mBEEF run on Ag2Te2Se (space group C2/m), (100)-oriented surface, 10.4 Å thin film (remark: doubtful: it includes the strain energy of another functional's geometry) finished: surface energy σ = 0.32 J m⁻²